Computed values

DFT-r2SCAN gives CuGaTa (Amm2, No. 38) a NN Cu–Cu separation of 2.37 Å, a NN Cu–Ga separation of 2.41 Å, a NN Ta–Cu separation of 2.84 Å and a NN Ta–Ga separation of 2.84 Å.
r2SCAN+U gives F6MgMo (P-31c, No. 163) a me* (DOS) of 36 m_e, an effective density of states for electrons at room temperature of 5.4e+21 cm⁻³, a spacing of the two lowest conduction bands in the spin channel of the CBM of 1.14 eV, an effective mass of holes of 42 m_e, a hole density-of-states effective mass of 40 m_e and an effective valence band density of states (300 K) of 6.4e+21 cm⁻³.
DFT-r2SCAN predicts that Co9Hf2Y (R-3m, No. 166) has a N(EF) with SOC of 1.11 per eV per atom and a cohesive energy Ec including the spin-orbit interaction of 4.99 eV atom⁻¹.
r2SCAN+rVV10 predicts that Br4CdCsGa (P2_1/m, No. 11) has a volume per atom of 34.5 Å^3/atom.
DFT-r2SCAN predicts that BaLa3Au4 (Pm) has a volume per atom of 28.8 Å^3/atom.
DFT-HSE06 predicts that CsH3Ni (P6_3/mmc, No. 194) has a largest magnitude of the magnetisation integrated over one Ni-centred atomic sphere of 1.11 Bohr magnetons.
DFT-r2SCAN predicts that CoNiY (P-6m2, No. 187) has an average Y Bader charge of 1.68 e, an average Co Bader charge of -0.75 e and an average Ni Bader charge of -0.93 e.
r2SCAN+rVV10 predicts that CeI6Tl2 (R-3, No. 148) has a B/G ratio of 3.04, a vl of 1.79 km/s, a speed of sound (transverse waves) of 0.85 km/s, a Debye sound velocity vD of 0.96 km/s, a Debye temperature θD of 82 K and a theoretical minimum κL of 0.16 W/m-K.
DFT-r2SCAN gives Ti6FeSn2 (P-62m) a magnetic moment of 0.03 Bohr magnetons per atom.
DFT-r2SCAN predicts that AgZnAl (P3m1) has a C11 of 125 GPa, a C12 of 96.3 GPa, a C13 of 58.5 GPa, a C33 of 203 GPa, a C44 of 27.5 GPa and a C14 of 6.9 GPa.
r2SCAN+U predicts that Ba2Cu2F7 (P-1) has a spontaneous magnetization of 0.062 T.
r2SCAN shifted to the HSE06 gap gives CaFe2O4-type In2O4Sr a direct-transition absorption onset at α = 1 × 10⁴ cm⁻¹ of 3.78 eV, a calculated absorption threshold measured from the band-gap energy of 0.31 eV, a direct-transition absorption onset at α = 10 × 10⁴ cm⁻¹ of 4.52 eV, a 589 nm absorption coefficient due to k-conserving transitions of 0.00 per μm and an ideal solar conversion efficiency of a 0.5 micron thick PV cell without phonon-assisted absorption of 0.4 %.